Q: What does HSE06 on r2SCAN geometries give for an O atom (bonded to 3 In; 2.77 Å from the defect) at an O vacancy holding two H (charge 0; as two H on metals; the missing O was bonded to 2 In and 2 Zn; nearest metals Zn at 2.1 Å, In at 2.3 Å, In at 2.5 Å, In at 3.0 Å and Zn at 3.3 Å) in amorphous In-Zn oxide (In:Zn = 2:1) (remark: such values missed their lab check; a learned potential made the glass; includes a lasting rearrangement of the glass)?
A: The quadrupole coupling C_Q of ¹⁷O is 5.23 MHz.